Simulation summary

PdCu3As in P21/m by r2SCAN meta-GGA => formation energy -0.09 eV/atom
LiGaGeSiN4 in Pc by r2SCAN meta-GGA => density 4.63 g/cm³, cohesive energy 4.82 eV/atom
potassium lutetium fluoride (K3LuF6) in Ia-3, (111)-oriented surface by r2SCAN meta-GGA => surface energy 0.32 J/m2
NdCo3Si2 in P6/mmm, (10-10) surface, no spin by r2SCAN meta-GGA => surface energy 2.31 J/m2
intermetallic NiRhAl2 in Fm-3m by r2SCAN meta-GGA => formation energy -0.86 eV/atom
La3PrSi4O5N6 in P213 by HSE06 hybrid DFT (remark: 4f levels left out) => calculated band gap 4.73 eV
HgAl2SiAs4 in I-4 by HSE06 with spin-orbit coupling => calculated band gap 1.33 eV
Y2O2(SO4) in C2/c by GW (G0W0@r2SCAN) => calculated band gap 7.94 eV